Computed values

When C2Ga2MnV3 (No. 156) is calculated with optPBE-vdW, the density of states within about 0.4 eV of the Fermi energy is 0.610 states/eV per atom, the spin polarisation near the Fermi level is 2.95 % and the maximum local spin moment is 2.321 Bohr magnetons.
We ran GGA-PBEsol on Zn4Ga2N (I41/amd) (on the lattice of Mg4Ga2N) and found that its density of states within about 0.4 eV of the Fermi energy is 0.277 states/eV per atom.